Calculated properties

[HSE06] rock-salt magnesium oxide, Fe_{Mg} center, net spin 5 μB at charge +1 and 4 μB at charge 0 (remark: the carrier changes its orbital on the way; such barriers missed their lab check, and real ones can be far lower): non-radiative electron-capture barrier by Marcus theory, starting from charge state +1 = 1.11 eV, classical barrier for hole capture at charge state 0 (configuration-coordinate diagram) = 0.71 eV, Marcus barrier height for hole trapping at the defect with charge 0 = 0.63 eV
[RPBE on rev-vdW-DF2 geometries] single Sr atom on unsupported 1H-phase TaS₂ monolayer with one substitutional O at an upper-face S site (remark: the same calculation in r2SCAN+rVV10 missed its lab check): adsorption energy at the most stable site, relative to the isolated atom (positive = bound) = 4.65 eV, ETS − E_free atom for penetration through the sheet = -1.07 eV, most favorable site energy, adatom on the perfect sheet as reference = -0.54 eV, energy of the penetration transition state referenced to the adatom on the pristine sheet = 3.05 eV
[harmonic transition-state theory on r²SCAN+rVV10//rev-vdW-DF2] reaction Ir(EtCp)(chd)* → Ir(chd)* + (EtCp)* on Ir(111) precovered with 5.6 CO per nm², 1.61 nm² cell, chd: 1,3-cyclohexadiene (remark: the same calculation in rev-vdW-DF2 missed its lab check on clean surfaces' barriers; DFT didn't follow the whole path; the saddle is mainly another motion than the bond's breaking; may be too fast, as any rise to the separated fragments isn't counted): decadic logarithm of the forward rate coefficient in s⁻¹ at 200 °C = 8.0, decadic logarithm of the forward rate coefficient in s⁻¹ at 300 °C = 8.4, decadic logarithm of the forward rate coefficient in s⁻¹ at 400 °C = 8.7
[r²SCAN+rVV10//rev-vdW-DF2] SiH3N(CH3)2 adsorbed on Si-terminated CoSi2(111) precovered with 4.0 (Cp) per nm², 1.49 nm² cell (remark: the layer has a lower arrangement that the search missed; a rough estimate, and no saddle): energy barrier for the molecule to penetrate the adlayer, relative to the gas phase = 0.28 eV
[rev-vdW-DF2//r²SCAN+rVV10] OH-terminated α-cristobalite SiO₂(101) with 4.9 OH nm⁻² as single silanols, reaction O-AlMe2* + H2 → O-AlHMe* + CH4 (co-reactant's ligand exchange; following O-H* + AlMe3 → O-AlMe2* + CH4; the grafted Al is bonded to one O and one OH of the surface), 1.63 nm² cell (remark: not checked against measurements; includes a rearrangement after desorption): desorption energy E_des of the gaseous product = -0.47 eV
[r²SCAN on HSE06 geometries] HfZrO4 (Pc), Sr on Hf's site next to Sr on Hf's site, polar orthorhombic phase, Hf and Zr in alternate (001) planes, charge -1, spin 1/2, about C1 symmetry (remark: this charge is never the stable one): total hafnium spin population = -0.02 electrons, total oxygen spin population = 1.00 electrons, total strontium spin population = 0.03 electrons, total zirconium spin population = 0.00 electrons
[r2SCAN] ZnTe (F-43m) with a substitutional copper concentration of 1.1×10²¹ cm⁻³ (6.25% of the zinc sublattice), periodic array of neutral dopants, at the undoped r2SCAN+rVV10 lattice, no spin-orbit coupling (remark: not checked against measurements): valence-band shift ΔEv relative to the undoped crystal, aligned at the host cores = 0.211 eV, remaining spectral weight at the top of the valence band = 88 %, VBM weight on Cu = 13 %, shift of the conduction band minimum on doping, referenced to the host atomic cores = 0.080 eV, conduction-band-edge spectral weight after doping = 99 %, projection of the CBM state onto Cu = 1.4 %
[r2SCAN] rock salt AlN with Zn on 25% of the cation sites and Sn on 25% of the cation sites, stress-free, one quasi-random Al24Zn12Sn12N48 cell (remark: the same calculation in r2SCAN+rVV10 missed its lab check): energy above the wurtzite phase = 475.3 meV per formula unit
[transition-state theory with Eckart tunneling on CCSD(T)//ωB97X-D3(BJ)] homogeneous gas-phase protolytic reaction between NbCl₃I₂ and HI producing NbCl₂I₃ and HCl (remark: the same calculation in ωB97M-V missed its lab check on rates; its basis overbinds saddles with such heavy atoms, so the barrier is probably too low): log10 of the bimolecular rate constant in cm³/(molecule·s) at 100 °C (high-pressure limit) = -17.3, log10 of the bimolecular rate constant in cm³/(molecule·s) at 200 °C (high-pressure limit) = -16.5, log10 of the bimolecular rate constant in cm³/(molecule·s) at 300 °C (high-pressure limit) = -16.0, log10 of the bimolecular rate constant in cm³/(molecule·s) at 400 °C (high-pressure limit) = -15.7
[r2SCAN] additional F atom in a-W₃₆Si₁₄N₅₀, in one cell, at the most stable site, with nearby atoms Si 1.62, Si 2.47, N 2.53 Å away (remark: a most stable site has a host atom moved to another place, and a lower one may have been missed; a learned potential made the glass): ν_min of the three F modes (host fixed) = 207 cm⁻¹, rigid-host ν_vib(F) for the middle of the three modes = 261 cm⁻¹, wavenumber of the highest of three localised fluorine modes in a rigid host = 646 cm⁻¹
[PBEsol on r²SCAN+rVV10 geometries] cubic-derived (Fm-3m) HfO₂ (111) film with 5 layers of metal ions and vacuum on both sides, with 2 × (O replaced by NH) on each face per 44 Å² cell (remark: not checked against measurements; the film left that phase as it relaxed, and what it became depends on the search; sensitive to the arrangement of H): abs(E_vac(top face) − E_vac(bottom face)) = 0.00 eV
[LAK on r²SCAN geometries] rutile-phase GeO₂ (space group P42/mnm) with 2.08% of the Ge atoms replaced by Zr (7.5×10²⁰ cm⁻³), periodic array of neutral dopants, at the undoped r2SCAN lattice, no spin-orbit coupling (remark: not checked against measurements): valence-band shift ΔEv relative to the undoped crystal, aligned at the host cores = -0.005 eV, remaining spectral weight at the top of the valence band = 99 %, VBM weight on Zr = 0.0 %, shift of the conduction band minimum on doping, referenced to the host atomic cores = 0.114 eV, conduction-band-edge spectral weight after doping = 96 %, projection of the CBM state onto Zr = 0.2 %
[r2SCAN] amorphous ternary oxide containing indium and gallium in a mole ratio of 1 to 2, O atom (bonded to 2 In and 1 Ga; 3.81 Å from the defect) at interstitial H (charge -1; as a hydroxyl; nearest metals Ga at 2.5 Å, In at 2.7 Å, Ga at 2.8 Å, Ga at 3.0 Å and In at 3.1 Å) (remark: not checked against measurements; a learned potential made the glass; metals trap two of the electrons, and in HSE06 such forms are almost never as stable as charge +1; without the cell's charged background, about 0.2 eV higher per unit of positive charge; with the core hole its sign may differ): initial-state contribution to the O 1s binding energy shift from the average over O atoms in the defect-free film = -0.64 eV, initial-state O 1s core-level shift (CLS) from the same atom's binding energy in the pristine structure = -0.03 eV
[HSE06 on r²SCAN geometries] an extra W atom in porous organosilicate glass (SiCOH) with two methyl groups to three Si, charge 0, mean over cells (remark: not checked against measurements; the glass is a bond-switching model; a saddle is unconfirmed; a lower path may be missing; charge or spin leaves the guest in some cells; an electronic state is unsure): effective migration barrier over 10 Å, measured from the lowest site = 4.98 eV
[binary-encounter-Bethe (BEB) theory on G0W0 levels//ωB97X-D3(BJ)] gaseous GaH2Ph, name: dihydrido(phenyl)gallium (remark: this method missed its lab check): peak total electron-impact ionisation cross-section = 18.1 Å²
[harmonic transition-state theory on rev-vdW-DF2] the reaction cyclo[C(CH3)(SiI2)CHCHCHCH]* → (MeCp)* + SiI2* on Si-terminated ZrSi2(021) (axes c < a < b) (remark: this method missed its lab check on barriers): decadic logarithm of the forward rate coefficient in s⁻¹ at 200 °C = 11.0, decadic logarithm of the forward rate coefficient in s⁻¹ at 300 °C = 11.6, decadic logarithm of the forward rate coefficient in s⁻¹ at 400 °C = 12.0, log10 of the reverse rate coefficient in s⁻¹ per surface site at 300 °C, for unit coverages of the reacting species = 3.4
[PBEsol on HSE06 geometries] zinc-blende GaAs (F-43m), O on As's site next to S on As's site, charge +1, spin 1/2, about Cs symmetry, nucleus: As with 4 Ga at 2.45 to 2.47 Å, 10.12 Å from the atom with the most spin (remark: this charge is never the stable one; rough, as it's sensitive to the k-mesh): ⁷⁵As NQCC = -10.4 MHz
[r²SCAN+rVV10] Ru(0001), with a full layer of H in fcc hollows, Cl atom (bonded to In; one of 3 alike) of intact adsorbed InCl3, coverage 0.99 per nm²: d(Cl–In) = 2.36 Å, Δz above the uppermost heavy atom of the adsorbate-free surface = 3.5 Å
[PBEsol on r²SCAN geometries] MoP (P-6m2), Ga migration by the vacancy mechanism, on P's site, paired with a vacancy of P (remark: not checked against measurements): solute–vacancy binding energy (positive = attractive) = -0.01 eV
[r²SCAN ΔSCF on HSE06 geometries] a-Al₂O₃/a-InGaZnO₄ stack, O atom (bonded to 1 Ga at 1.84 Å, 1 Zn at 1.98 Å and 1 In at 2.04 Å; 2.6 Å from the defect's centre; 6.4 Å into the amorphous InGaZnO4 from the other interface) at an O vacancy with added F (charge +1; 6.3 Å into the amorphous InGaZnO4 from the interface) in a stack (remark: atoms' shifts narrowly missed their lab check; one small model of the interface): defect-induced shift in the O 1s binding energy of the same atom = 0.72 eV
[transition-state theory on HSE06-D3(BJ)//r²SCAN+rVV10] amorphous Si2N2O with 1.7 NH2, 3.4 OH and 3.4 NH per nm², etch step (*NH)2(*O)Si(OH) + HCl(g) → (*NH)2(*O)SiCl + H2O(g) (HCl replacing OH), at the Si that starts bonded to O at 1.62, O at 1.66, N at 1.70 and N at 1.73 Å, whose 1.62 Å bond breaks, 1.18 nm² cell (remark: r2SCAN+rVV10 missed its lab check on barriers; a proton is already shared or passed in the adsorbed state; its edge-sharing tetrahedra may be unusually reactive; one patch of a glass that a learned potential made; one site of one small amorphous model; the surface is metastable, as it has a lower form): log10 of the forward rate constant (s⁻¹) at 25 °C, starting from the adsorbed reactant = -16.3, log10 of the forward rate constant (s⁻¹) at 250 °C, starting from the adsorbed reactant = -3.7, log10 of the forward rate constant (s⁻¹) at 600 °C, starting from the adsorbed reactant = 3.1
[r2SCAN] bixbyite indium(III) oxide, Sn_{In}–Zn_{In} complex, charge 0, on the In site with 6 O at 2.13 to 2.23 Å and the In site with 6 O at 2.18 Å, atom: Sn with 6 O at 2.05 to 2.11 Å, part of the defect: ground-state partial charge on tin from Bader analysis = 2.50 e
[RPBE//rev-vdW-DF2] the reaction SiCH3* → CH3* + Si* on Ni-terminated δ-Ni2Si(100) (axes b < a < c) precovered with 13.4 Si per nm², 1.05 nm² cell (remark: the surface itself rearranges): ETS − EIS, with the adsorbed reactant as initial state = 1.50 eV, transition-state energy relative to the separately adsorbed products = 1.99 eV, TS energy shift, covered minus clean surface, gas-referenced = 1.11 eV
[r²SCAN on PBEsol geometries] molybdenum (No. 229), random distribution of Mg on the Mo sublattice, 6.0 per 100 lattice sites: approx. Mo share of PDOS(EF) = 100 %, approx. Mg share of PDOS(EF) = 0.0 %